monoclinic InMnPbBr₅ in C2/c by r2SCAN+U+rVV10 → average QTAIM atomic volume of Pb 25.5 Å3, average QTAIM atomic volume of Mn 15.3 Å3, average QTAIM atomic volume of In 33.7 Å3, average QTAIM atomic volume of Br 41.1 Å3
tetragonal MnTi₂Si₂ in P4/mbm by r2SCAN → average QTAIM atomic volume of Ti 10.5 Å3, average QTAIM atomic volume of Mn 14.5 Å3, average QTAIM atomic volume of Si 18.5 Å3